DFT results

We ran DD-PBE0 on the N_O defect in amorphous InGaZnO4 with a low mass density of 4.75 g cm⁻³ (at an O site originally bonded to Ga at 1.83 Å, Ga at 1.85 Å, Zn at 1.90 Å) (remark: a learned potential made the glass; not checked against measurements, and a related check on crystals missed; a single hole may be bound too weakly; one site in one model; includes a lasting rearrangement of the glass) and found that its effective correlation energy U_eff is 1.32 eV.